Dissolved Sn in Mo3Si (Pm-3n) (rich limits set by the pure elements or spontaneous vacancies, ignoring other compounds) was studied in PBEsol on r²SCAN geometries (remark: the same calculation in r2SCAN missed its lab check; this route is in doubt), where its equilibrium activation energy of diffusion by Mo vacancies, from its most stable site (Mo-rich) equals 7.07 eV and its equilibrium activation energy of diffusion by Mo vacancies, from its most stable site (Si-rich) equals 4.60 eV. Within LDA on r²SCAN+rVV10 geometries, a freestanding ZrO2 membrane with (001) faces and 8 cation layers, derived from the polar oIII polymorph (Pca2_1) (polar axis along c, clean surfaces, labeled by the as-cut polarization) (remark: not checked against measurements; the film left that phase as it relaxed, and what it became depends on the search) is found to have an excess energy per surface area (mean of both faces, relative to the crystal) of 1.647 J/m², an energy relative to the bulk monoclinic (P21/c) phase of 383.0 meV per cation and a vacuum level at the polarization's positive face minus that at its negative face of 0.00 eV. gaseous Hf(OSi(NH2)3)CpCl2 was studied in ωB97X-D3(BJ), where its dipole moment equals 3.16 D. The ligand transfer F* + Ga(CH3)3 → CH3* + GaF(CH3)2, which hands CH3 to a top Al atom (originally bonded to 4 F and 2 O) on a-AlOF (1.39 nm² surface cell) was studied in HSE06-D3(BJ)//r²SCAN+rVV10 (remark: r2SCAN+rVV10 missed its lab check on barriers; a higher saddle may lie on the way; a lower path may exist; a more strongly bound state lies off this path; one site of one small amorphous model; the barrier may be largely the molecule's release from another site; the ligand ends on another atom; the starting site has a lower form), where its overall barrier (largest rise from any state to a later one, desorption included) equals 1.79 eV. the Si-H bond cleavage of cluster SiH(GeH3)2-H (SiGe model) by OH⁻(aq) with N(CH3)4⁺(aq) (explicit solvation by 3 extra waters, 1 molar etchant in preassociated form, associative channel) was studied in LC-ωPBE-D3(BJ)/SMD//B3LYP-D4 (remark: this method missed its lab check; in ωB97M-V/SMD it lies below a neighboring minimum, so is no barrier from that side), where its Gibbs energy of the third transition state relative to the separated reactants (H transfer, 25 °C) equals 52.9 kJ/mol. The etch step (*O)3SiF + HF(g) → (*O)2SiF2 + *OH (HF breaking the Si-O back bond, with a neighbouring group of the surface as the proton's relay) on α-quartz SiO2(10-10) with 7.6 vicinal silanols per nm² (1.31 nm² cell) was studied in r²SCAN+rVV10, where its lower bound on the transition state's imaginary frequency equals 270 cm-1. The (B_Al + Zr_Al) complex in AlN (charge -1, spin 1, about Cs symmetry, nucleus: N with 4 Al at 1.87 to 1.91 Å, 3.74 Å from the atom with the most spin, mean of 2 alike) was studied in r²SCAN on HSE06 geometries (remark: sensitive to the k-mesh; in a test radical the isotropic part was over 25% off the all-electron value), where its isotropic ¹⁴N hyperfine coupling a equals 12.0 MHz and its axial ¹⁴N hyperfine coupling b (A∥ = a + 2b) equals 0.81 MHz. an adatom of Ni on free-standing monolayer WS2 (2H) under 2% biaxial compression was studied in DFT-HSE06 (remark: such values missed their lab check), where its transition level above valence band (+1/0) equals 0.79 eV, its transition level below conduction band (+1/0) equals 1.76 eV, its transition level relative to the vacuum level (+1/0) equals -5.24 eV, its transition level above valence band (0/-1) equals 2.80 eV, its transition level below conduction band (0/-1) equals -0.25 eV and its transition level relative to the vacuum level (0/-1) equals -3.24 eV. Within RPBE//rev-vdW-DF2, dissociation of adsorbed Nb(CH3)3Cl2 into Nb(CH2)(CH3)2Cl2* and H* on Si-terminated NbSi2(10-12) bearing 3.3 N(CH3)2 per nm² (surface cell area 1.53 nm²) (remark: the layer rearranges into a higher form than its reference, and a lower one may exist; the search may have missed a lower arrangement of the layer) is found to have an energy of the transition state relative to the gas-phase reactant of 2.51 eV and an energy of the transition state less that on the clean surface, both relative to the gas of 1.58 eV. Within r²SCAN-D4//ωB97X-D3(BJ), the gas-phase ligand exchange SiF4 + TiCl4 → SiClF3 + TiCl3F (remark: not checked against measurements) is found to have an activation enthalpy at 298 K (from separated reactants, singlet path) of 85.3 kJ/mol. An In atom (neighbours O at 2.13, 2.16, 2.16, 2.21 and 2.22 Å; H at 1.89 Å; nearest metal In at 3.01 Å; 1.89 Å from the defect) at two interstitial H from a split H2 (charge 0; as one H on metal and a hydroxyl; the metals nearest to either H are In at 1.9 Å, In at 2.1 Å, In at 2.6 Å, In at 2.6 Å and In at 3.1 Å) in a-In2O3 was studied in HSE06 on r²SCAN geometries (remark: such values missed their lab check, which had only other elements; a learned potential made the glass; includes a lasting rearrangement of the glass), where its quadrupole coupling C_Q of ¹¹⁵In equals -149 MHz and its field-gradient asymmetry η equals 0.30. Within r²SCAN ΔSCF, the (As_N + Be_Ga) complex in GaN (charge -1, atom: Be with 3 N at 1.78 Å and 1 As at 2.12 Å, part of the defect) (remark: such values missed their lab check, which had only other elements; functionals differ on Be's initial-state shifts) is found to have an initial-state part of the Be 1s shift (relative to Be on Ga's site at charge -1) of -0.24 eV and a final-state (screening) part of the Be 1s shift (relative to Be on Ga's site at charge -1) of -0.29 eV. Within DFT-r2SCAN, a Zn atom (with a share of the trapped electrons; neighbours O at 1.95, 1.99 and 1.99 Å; nearest metal Zn at 2.38 Å; 2.07 Å from the defect) at an O vacancy (charge 0; the missing O was bonded to 5 Zn; nearest metals Zn at 1.9 Å, Zn at 2.0 Å, Zn at 2.1 Å, Zn at 2.4 Å and Zn at 2.6 Å) in amorphous ternary oxide containing gallium and zinc in a mole ratio of 1 to 5 (remark: such values missed their lab check; a learned potential made the glass) is found to have a quadrupole coupling C_Q of ⁶⁷Zn of -14.6 MHz and a field-gradient asymmetry η of 0.75. Within TASK on r²SCAN geometries, anatase TiO2 (I41/amd) with F on 1.56% of the O sites (9.1×10²⁰ cm⁻³) (periodic array of neutral dopants, at the undoped r2SCAN lattice, no spin-orbit coupling) (remark: the same calculation in HSE06 missed its lab check) is found to have an optical effective mass (undoped host with as many electrons in rigid bands) of 0.911 m_e and a unscreened plasma energy (undoped host with as many electrons in rigid bands) of 1.18 eV. gaseous IrHF3 (name: trifluorohydridoiridium) was studied in binary-encounter-Bethe (BEB) theory on G0W0 levels//ωB97X-D3(BJ) (remark: not checked against measurements), where its peak total electron-impact ionization cross section equals 9.47 Å² and its electron energy at the peak of the ionization cross section equals 102 eV. a ferroelectric Pca2_1 Hf0.5Zr0.5O2(001) film sandwiched between O-terminated RuO2(100) electrodes under short-circuit conditions (8 cation planes thick, ordered alloy, rutile RuO2 strained to fit the film, abrupt single-domain model, polarization counted from cubic fluorite, with 1 O added for each outermost cation at its top interface, polarized away from the top interface) was studied in r²SCAN+rVV10 (remark: not checked against measurements; sensitive to spin), where its electric displacement field in the film's middle equals 28.7 μC/cm². the gas-phase protolysis Ru(CH3)Cp(CO)2 + N2H4 → Ru(NH2NH)(CH3)(CO)2 + CpH was studied in ωB97M-V//ωB97X-D3(BJ) (remark: this method missed its lab check on activation energies; the saddle lies below the separated products), where its activation enthalpy at 298 K (from separated reactants, singlet path) equals 106.7 kJ/mol. Within rev-vdW-DF2, HCl adsorbed on Rh(211) precovered with 5.6 Cl per nm² (1.07 nm² cell) (remark: this method missed its lab check on clean surfaces) is found to have an adsorption energy (negative if bound) of -0.51 eV. Within r²SCAN on HSE06 geometries, an Ag_Ti center in rutile TiO2 (charge 0, spin 1/2, about D2h symmetry, nucleus: Ag with 6 O at 2.00 to 2.09 Å, part of the defect and with the most spin) (remark: this charge is never the stable one) is found to have a net spin on the atom (in its Voronoi cell) of 0.376 electrons. Within r²SCAN ΔSCF on r²SCAN+rVV10 geometries, a surface Cu atom (bonded to 8 Cu, and to N of the adsorbate; 0.1 Å above the adsorbate-free surface's top heavy atom; one of 4 alike) beside intact adsorbed NO on pristine Cu(100) (θ = 0.99 nm⁻²) is found to have a core-level Cu 2p3/2 binding energy (from the Fermi level, calibrated to one measured line) of 932.67 eV, a core-level Cu 2p3/2 binding-energy shift (relative to the substrate's own line) of -0.13 eV, an initial-state part of the Cu 2p3/2 shift (relative to the substrate's own line) of -0.15 eV and a final-state (screening) part of the Cu 2p3/2 shift (relative to the substrate's own line) of 0.02 eV. Within r²SCAN+rVV10, one H2 molecule in MgAl2O4 (amorphous) (guest in the most stable position of one cell, its centre 2.46 Å from the nearest atom of the empty glass, nearest guest–host pair H–O at 2.40 Å) (remark: not checked against measurements; a learned potential made the glass) is found to have a solution energy (from the free gas, negative if bound) of 0.19 eV and a zero-point correction to the solution energy of 0.15 eV. Within r²SCAN with HSE06 band edges, a W_Hf center in HfSiO4 (I41/amd, No. 141) (best-case growth conditions for incorporation, μ_W = -0.04 eV and μ_Hf = -5.38 eV with the elemental standard states as zero) (remark: an unsure finite-size correction; not checked against measurements) is found to have a formation energy with Fermi level at valence band top (charge -4) of 26.72 eV. Within HSE06 on r²SCAN geometries, an O atom (bonded to 1 In, 1 Ga and 2 Zn; 3.07 Å from the defect) at interstitial H (charge -1; as H on metal; nearest metals In at 1.7 Å, Ga at 2.6 Å, In at 2.7 Å, Ga at 2.8 Å and Zn at 2.8 Å) in amorphous multicomponent oxide with In, Ga and Zn cations in a mole ratio of 1:4:1 (remark: such values missed their lab check; a learned potential made the glass; usually not the lowest form at this charge) is found to have a quadrupole coupling C_Q of ¹⁷O of 3.53 MHz. Within r²SCAN with semicore states, an O atom (bonded to 3 In and 1 Zn at 2.07 to 2.31 Å) in amorphous ternary oxide containing indium and zinc in a mole ratio of 1 to 2 (quenched sample no. 5, free of defects) (remark: such values missed their lab check; a learned potential made the glass) is found to have a quadrupole coupling C_Q of ¹⁷O of -2.45 MHz.